DFT results

Crystal	Space group	Theory	Real part of the dielectric constant at a wavelength of 633 nm	Optical dielectric constant (imaginary part, 633 nm)
YPt4Zn2Al	R-3m	DFT (r2SCAN)	-9.8	16
Hf2AuZn6	P-3m1, no. 164	DFT (r2SCAN)	-3.5	17